DFT results

gas-phase dissociative ionization e⁻ + InMe(NiPr2) → InMe + NiPr2⁺ (rearranged) + 2 e⁻; PBE0-D3(BJ)//ωB97X-D3(BJ) (remark: not checked against measurements); thermochemical threshold energy at 0 K 6.17 eV
gas-phase dissociative electron attachment e⁻ + Si(OH)2(OEt)2 → Si(OH)(OEt)2 + OH⁻; ωB97M-V//ωB97X-D3(BJ) (remark: not checked against measurements); thermochemical threshold energy at 0 K 4.24 eV
the gas-phase dissociative ionization e⁻ + Mo(allyl) → Mo⁺ + allyl + 2 e⁻; PBE0-D3(BJ)//ωB97X-D3(BJ) (remark: not checked against measurements); thermochemical threshold energy at 0 K 8.91 eV
loss of F⁻ from NbF4Cl on gas-phase electron attachment to leave neutral NbF3Cl; r2SCAN-D4//ωB97X-D3(BJ) (remark: not checked against measurements); thermochemical threshold energy at 0 K 2.07 eV
gas-phase dissociative electron attachment e⁻ + AsH2(tBu) → AsH(tBu) + H⁻; PBE0-D3(BJ)//ωB97X-D3(BJ) (remark: not checked against measurements); thermochemical threshold energy at 0 K 2.43 eV
gas-phase dissociative ionization e⁻ + VO(OMe)2 → V(OMe)2⁺ + O + 2 e⁻; PBE0-D3(BJ)//ωB97X-D3(BJ) (remark: not checked against measurements); thermochemical threshold energy at 0 K 12.79 eV
e + InCl2(OH2) → H2O + InCl2+ + 2e (dissociative ionization, gas phase); r2SCAN-D4//ωB97X-D3(BJ) (remark: not checked against measurements); thermochemical threshold energy at 0 K 8.90 eV
gas-phase dissociative electron attachment e⁻ + TiCl3(NMe2) → TiCl3⁻ + NMe2; r2SCAN-D4//ωB97X-D3(BJ) (remark: not checked against measurements); thermochemical threshold energy at 0 K 1.34 eV
reaction NF2Br(g) + e⁻ → NF2⁺(g) + Br⁻(g) + e⁻; r2SCAN-D4//ωB97X-D3(BJ) (remark: not checked against measurements); thermochemical threshold energy at 0 K 9.40 eV
gas-phase dissociative electron attachment e⁻ + Et2S2 → CH3CH2SS⁻ + C2H5, parent molecule: diethyl disulfide; CCSD(T)//ωB97X-D3(BJ) (remark: not checked against measurements); thermochemical threshold energy at 0 K 0.72 eV
gas-phase ion-pair formation e⁻ + GaF3(NCMe) → GaF3⁻ + MeCN⁺ + e⁻, NCMe: acetonitrile; B2GP-PLYP-D3(BJ)//ωB97X-D3(BJ) (remark: not checked against measurements); thermochemical threshold energy at 0 K 11.46 eV
formation of the CO⁺/MoCl2(CO)2⁻ ion pair in electron collisions with free MoCl2(CO)3 molecules; r2SCAN-D4//ωB97X-D3(BJ) (remark: not checked against measurements; a ground state's spin is unsure); thermochemical threshold energy at 0 K 12.07 eV
gas-phase EI fragmentation NbS2 + e⁻ → [NbS]⁺ + S + 2e⁻; B2GP-PLYP-D3(BJ)//ωB97X-D3(BJ) (remark: not checked against measurements; spin-contaminated); thermochemical threshold energy at 0 K 12.43 eV
gas-phase dissociative electron attachment e⁻ + B(SiMe3)Cl2 → BCl2 + SiMe3⁻; ωB97M-V//ωB97X-D3(BJ) (remark: not checked against measurements); thermochemical threshold energy at 0 K 3.03 eV
dissociative electron attachment to gas-phase In(SH) giving SH⁻ and In; PBE0-D3(BJ)//ωB97X-D3(BJ) (remark: not checked against measurements); thermochemical threshold energy at 0 K 1.00 eV
loss of I⁻ from GaF2I on gas-phase electron attachment to leave neutral GaF2; PBE0-D3(BJ)//ωB97X-D3(BJ) (remark: not checked against measurements); thermochemical threshold energy at 0 K -0.05 eV
gas-phase dissociative electron attachment e⁻ + ZrCp(NH2)2 → Zr(NH2)2 + Cp⁻; PBE0-D3(BJ)//ωB97X-D3(BJ) (remark: not checked against measurements; a ground state's spin is unsure); thermochemical threshold energy at 0 K 2.80 eV
the gas-phase dissociative electron attachment e⁻ + SnCl2(OMe) → SnCl2 + OCH3⁻; PBE0-D3(BJ)//ωB97X-D3(BJ) (remark: not checked against measurements); thermochemical threshold energy at 0 K -0.15 eV
gas-phase ion-pair formation e⁻ + Zn(SMe) → Zn⁺ + SMe⁻ + e⁻; B2GP-PLYP-D3(BJ)//ωB97X-D3(BJ) (remark: not checked against measurements); thermochemical threshold energy at 0 K 8.50 eV
the gas-phase dissociative electron attachment e⁻ + WO2F2 → WOF2⁻ + O; CCSD(T)//ωB97X-D3(BJ) (remark: not checked against measurements); thermochemical threshold energy at 0 K 5.51 eV
reaction GeF2(OH)2(g) + e⁻ → GeF(OH)2⁻(g) + F(g); CCSD(T)//ωB97X-D3(BJ) (remark: not checked against measurements); thermochemical threshold energy at 0 K 2.65 eV
gas-phase dissociative ionization e⁻ + GeMe2(NH2) → GeMe(NH2)⁺ + CH3 + 2 e⁻; PBE0-D3(BJ)//ωB97X-D3(BJ) (remark: not checked against measurements); thermochemical threshold energy at 0 K 9.60 eV
gas-phase dissociative ionization e⁻ + GeHMe → GeH⁺ + CH3 + 2 e⁻; B2GP-PLYP-D3(BJ)//ωB97X-D3(BJ) (remark: not checked against measurements); thermochemical threshold energy at 0 K 10.38 eV
ion-pair dissociation of gaseous OsF into Os⁺ and F⁻ by electron impact; B2GP-PLYP-D3(BJ)//ωB97X-D3(BJ) (remark: not checked against measurements; includes a large, rough spin-orbit shift); thermochemical threshold energy at 0 K 9.37 eV